Computed values

DFT-PBEsol run on Ni4AuGa3 (#123) finished: atomic volume = 12.3 A^3/atom